r²SCAN+rVV10 predicts that the YZn(100) [Pm-3m]/ZnP2(001) [P43212] interface has a shortest distance across of 2.82 Å and an interface dipole of -0.59 eV.
r²SCAN+rVV10 predicts that the WSi2(001) [I4/mmm]/Mg3P2(110) [Ia-3] interface (remark: this method failed a lab check: work of separation) has a work of separation of 1.52 J/m².
r²SCAN+rVV10 predicts that the CdSe(100) [F-43m]/LaP(100) [Fm-3m] interface has a work of separation of 0.97 J/m², a shortest distance across of 2.57 Å and an interface dipole of 0.88 eV.
r²SCAN+rVV10 with HSE06 band edges gives Nb(110) on LiTaO3(10−10) (lithium niobate structure) an electron barrier of 0.83 eV.
DFT (r2SCAN) gives TaGe2 on 6H-SiC(000-1) an interface energy of 2.33 J/m².
r²SCAN+rVV10 predicts that CuGaS2(110) [I-42d]/CuAlS2(110) [I-42d] (remark: this method missed its lab check) has a conduction offset (film less substrate) of -0.75 eV.
DFT (r2SCAN) gives H as an interstitial at the interface of Pd(001) on GaN(0001) (0.71×10¹⁴ per cm²) (remark: the reference site may not be converged; an idealized interface; this method failed its lab check on Si and Ge) a segregation energy (from the interior of GaN) of -2.17 eV and a segregation energy (from the interior of Pd) of -0.13 eV.
r²SCAN+rVV10 gives Pm-3m Pd3Sn(111) on I4/mcm Mo5Si3(101) a work of separation of 3.34 J/m², a shortest distance across of 2.42 Å and a contact potential of 0.30 eV.
r²SCAN+rVV10 gives monolayer antimonene on V(100) (remark: the sheet didn't stay whole) a unrelaxed work of separation of 3.687 J/m², a spacing of 1.955 Å, a work function of the contact of 3.965 eV and a change of vacuum level on adding the sheet of 0.529 eV.
r²SCAN+rVV10 gives the AgI(110) [F-43m]/CuInTe2(110) [I-42d] interface a work of separation of 0.58 J/m², a shortest distance across of 2.67 Å and an interface dipole of 0.31 eV.
dielectric-dependent PBE0 predicts that a film of a-Hf0.9Tb0.1O1.95 on 1L WSe2 (remark: a learned potential made the glass; this method failed its lab check; 4f levels left out) has a calculated insulator gap of 5.990 eV.
r²SCAN+rVV10 predicts that the CuPd(110)–N-terminated Ta2N(−12−11) (ε-Fe2N type) interface (remark: this method failed its lab check) has a work of separation of 3.30 J/m², a work of adhesion (at most twice the metal's surface energy) of 3.30 J/m² and a contact angle of 46 degrees.
r²SCAN with HSE06 band edges gives the interface between crystalline Lu and a-HfO2 (remark: a learned potential made the glass; doubtful) a hole barrier of 4.539 eV.
r²SCAN+rVV10 predicts that P42/mmc PtS(101) on R3m GeTe(11-20) has a work of separation of 0.90 J/m², a shortest distance across of 2.48 Å and an interface dipole of 0.41 eV.
r²SCAN with HSE06 band edges gives O-terminated diamond(001) covered by ZrAl3 (remark: this method failed its lab check) an electron barrier of 2.83 eV and a hole barrier of 2.47 eV.
r²SCAN+rVV10 predicts that the HfB2(10-11) [P6/mmm]/MgTiO3(0001) [R-3] interface (remark: this method failed a lab check: work of separation) has a work of separation of 1.33 J/m².